alpha-quartz SiO2 (P3221), Mg on Si's site, charge -1, spin 1/2, about C1 symmetry
functional: DD-PBE0 on HSE06 geometries
remark: HSE06, which gave the structure, may spread the hole too far
summed spin population Σρ(Mg): -0.01 electrons
summed spin population Σρ(O): 1.01 electrons
summed spin population Σρ(Si): 0.00 electrons

one Ar atom on free-standing monolayer h-BN with a ten-atom hole (two fused rings) whose 8 rim atoms each carry one H, at the saddle point for crossing the sheet, with one of the relaxed defect's two inequivalent sides defined as upper
functional: r2SCAN+rVV10
height above the sheet's mid-plane: 0.12 Å
in-plane distance from the defect centre: 0.19 Å
Bader effective charge of Ar: -0.01 e
minimum guest-to-sheet argon–hydrogen distance r_min: 2.49 Å
minimum guest-to-sheet argon–nitrogen distance r_min: 3.23 Å
aperture expansion (mean in-plane nearest-neighbor displacement away from the guest): 0.08 Å

clean Mo(110), MoCl5 adsorbed on a full inhibitor layer of trimethoxy(propyl)silane (bound by Si(nPr)(OMe)3 → SiC5H13O2* + CH2O* + ½ H2; 2.0 per nm²), surface cell area 1.54 nm²
functional: rev-vdW-DF2//r2SCAN+rVV10
remark: not checked against measurements; the adsorbed precursor is ionized, so this holds only at about one per cell
molecular E_ads, negative for exothermic adsorption: -1.77 eV

reaction Rh(acac)3* → Rh(CH3C(O)CHC(CH2)O)(acac)2* + H* on Rh(111) precovered with 7.6 H per nm², 1.57 nm² cell, acac: acetylacetonate
functional: r2SCAN+rVV10//rev-vdW-DF2
remark: the same calculation in rev-vdW-DF2 missed its lab check on clean surfaces' barriers; the slab's lower magnetic state isn't used
Ea from the adsorbed reactant: 0.56 eV
ΔEa,app (covered − clean), with gas-phase reference states: 0.43 eV

NH₂/NH-terminated amorphous Si₃N₄ (4.3 NH₂/nm², 4.3 NH/nm²), tricarbonyl(trimethylenemethane)ruthenium adsorbed on a full inhibitor layer of acetic acid (bound by AcOH + NH2* → C2H3O2* + NH3; 4.3 per nm²), less one molecule per cell,, surface cell area 1.16 nm²
functional: r2SCAN+rVV10
remark: one patch of a glass that a learned potential made; the slab has a lower form
nearest-neighbor distance from the molecule's H to inhibitor O: 2.40 Å
h(Ru) of the precursor above the uppermost heavy atom of the unperturbed layer: 0.9 Å
net Bader charge of the adsorbed molecule: -0.02 e

gaseous NbH5, name: niobium pentahydride
functional: ωB97M-V//ωB97X-D3(BJ)
remark: not checked against measurements
vertical ionization potential: 11.17 eV
adiabatic ionization potential with rearrangement of the cation: 7.71 eV
electron affinity at the fixed neutral geometry: 1.43 eV
adiabatic EA: 1.75 eV
anion vertical electron detachment energy (VEDE): 1.95 eV

splitting of the silicon–oxygen bond in Si(OH)₃-OB(OH)₃⁻, a molecular model of borosilicate glass, on reaction with HF in water, 3 additional explicit water molecules, 1 M etchant, associative mechanism
functional: ωB97M-V/C-PCM//B3LYP-D4
remark: this method missed its lab check
reactant-complex free energy at 25 °C, referenced to the free reactants: -12.2 kJ mol⁻¹
activation free energy ΔG‡ from the isolated reactants to TS1 at 25 °C (H transfer with formation of the Si-F bond): 61.8 kJ mol⁻¹
free energy ΔG of the reaction intermediate referenced to infinitely separated reactants (adduct, 25 °C): -2.5 kJ mol⁻¹
ΔG of TS2 vs. separated reactants (Si–O cleavage, 25 °C): 4.4 kJ mol⁻¹
Gibbs energy ΔG of the post-reactive complex relative to the reactants at infinite separation (25 °C): -24.3 kJ mol⁻¹

hexagonal CdS, B on the S site
functional: r2SCAN+rVV10
Bader charge on B for defect charge state q = +3: 1.04 e
Bader charge on B for defect charge state q = +1: 1.02 e
Bader charge on B for defect charge state q = -1: -0.57 e

bimolecular gas-phase exchange MoI₄ + Al(CH₃)₃ → Mo(CH₃)I₃ + Al(CH₃)₂I
functional: PW6B95-D3(BJ)//ωB97X-D3(BJ)
remark: not checked against measurements
heat of reaction ΔH at 298 K: -20.9 kJ mol⁻¹

niobium-doped R3m InGaZnO₄ with a dopant concentration of 1.4×10²¹ cm⁻³ (11.1% of the zinc sites), crystal with separate Ga and Zn layers, neutral dopants in a periodic supercell, undoped r2SCAN lattice parameters, without SOC
functional: HSE06 on r2SCAN geometries
remark: not checked against measurements
computed undoped host band gap: 2.995 eV

the reaction MoO(NH3)Cl4* → MoO(NH3)Cl3* + Cl* on Mo/N-terminated β-Mo2N(001)
functional: r2SCAN+rVV10//rev-vdW-DF2
remark: this method puts whole depositions too far uphill
reaction energy at infinite separation of the adsorbed species: -2.50 eV

am-Ga₂O₃, Ga atom (with a share of the trapped electrons; neighbours O at 1.95, 1.97, 1.98 and 2.21 Å; nearest metal Ga at 2.51 Å; 3.36 Å from the defect) at interstitial H (charge -1; as a hydroxyl; nearest metals Ga at 2.4 Å, Ga at 2.6 Å, Ga at 2.7 Å, Ga at 2.8 Å and Ga at 2.9 Å)
functional: DFT-r2SCAN
remark: not checked against measurements; a learned potential made the glass; metals trap two of the electrons, and in HSE06 such forms are almost never as stable as charge +1; includes a lasting rearrangement of the glass; without the cell's charged background, about 0.2 eV higher per unit of positive charge; with the core hole its sign may differ
Ga 1s XPS binding energy shift (initial-state approximation) referenced to the mean of all Ga sites in the defect-free film: 0.07 eV
initial-state Ga 1s core-level binding energy shift relative to the same atom in the defect-free structure: 0.17 eV

Si (Fd3̄m), substitutional Sb solute on the Si site at a coherent (111) twin boundary, q = 0, including its carrier, as in heavily doped material
functional: HSE06 on r2SCAN geometries (VASP)
remark: not checked against measurements; the cell has little or no gap
segregation energy at the site closest to the fault plane (negative = bound): -0.043 eV

cubic diamond (C), substitutional F atom, ground-state configuration in each charge state
functional: DFT-HSE06
lowest principal elastic dipole moment at charge -1 and EF = Ev (positive sign: defect expands the lattice): 15.9 eV
second-largest principal value of the elastic dipole tensor Pij at q = -1 with the Fermi level at the valence band edge (positive sign for expansion): 15.9 eV
maximum eigenvalue of the elastic dipole tensor Pij for q = -1 and EF = E_VBM (positive = expansive): 31.5 eV

rutile GeO₂ (P4₂/mnm), germanium–oxygen divacancy, q = -2
functional: DFT-r2SCAN
remark: such values missed their lab check
ΔEB(O 1s) relative to the perfect crystal (initial state, mean of 2 atoms 2.9 Å from the defect centre, 2nd highest value among 3 kinds of site there): -0.33 eV
O 1s EB(defective) − EB(pristine), initial state only, 2-atom average for the highest-valued of 3 kinds of site at 2.9 Å from the defect centre: -0.21 eV
initial-state O 1s BE shift vs. the perfect crystal (avg. of 2 atoms, 3.4 Å from defect center): 0.03 eV
Ge 2p initial-state CLS (binding-energy scale, perfect-crystal reference) of one atom at a distance of 3.5 Å from the defect centre: -1.45 eV
O 1s initial-state CLS (binding-energy scale, perfect-crystal reference) of one atom at a distance of 3.5 Å from the defect centre: -0.54 eV
O 1s initial-state CLS (binding-energy scale, perfect-crystal reference) of one atom at a distance of 3.6 Å from the defect centre: -0.29 eV

amorphous WO₃ slab with a surface OH density of 4.1 per nm², modeling the native oxide on tungsten, reaction aniline → NHPh* + H* (by N-H scission), lateral cell area 1.46 nm², under 10 Pa of gas
functional: transition-state theory on HSE06-D3(BJ)//r2SCAN+rVV10
remark: r2SCAN+rVV10 missed its lab check on sticking probabilities; one patch of a glass that a learned potential made; with estimated vibrations
common logarithm of the forward reaction rate coefficient (per second, from the adsorbed state) at 250 °C: -3.5